First-principles data

Compound  Symmetry  Case  Theory  Remark  Seebeck coefficient at 900 K and a carrier concentration of 1e+18 cm⁻³ [uV/K]  Seebeck coefficient at 900 K and a carrier concentration of 1e+19 cm⁻³ [uV/K]  Seebeck coefficient at 900 K and a carrier concentration of 1e+20 cm⁻³ [uV/K]  Seebeck coefficient at 900 K and a carrier concentration of 1e+21 cm⁻³ [uV/K]
La3CuSiS7  P63  holes  r2SCAN with spin–orbit coupling  -  790  591  393  202
Ba2Ca2Sb2S  I4/mmm  holes  r2SCAN with spin–orbit coupling  The undoped crystal's own electrons and holes change the coefficient by 10 μV/K or more up to 10¹⁹ per cm³ at 900 K, and the second set's often at heavier doping and lower temperature too. Those values hang on the gap, and on giving electrons and holes the same relaxation time. r2SCAN usually makes a gap too narrow. HSE06 gives these bands a gap of 0.88 eV  211  403  224  75
La1 O6 Sb1 Sr2  P2_1/c  valence-band holes  HSE06 with spin–orbit coupling  -  839  640  442  247
S2 Sn1 Sr1  P2_1/c  valence-band holes  HSE06 with spin–orbit coupling  -  570  374  196  87